{"formula": "half-Heusler PtDySb", "xc": "PBEsol+SOC", "net magnetic moment [μB per atom]": 1.59}
{"formula": "GaMn₄Hf₅", "sg": "P4/mmm", "case": "(110) surface plane, 6.7 Å thick film", "xc": "r2SCAN", "net magnetic moment [μB per atom]": 0.90}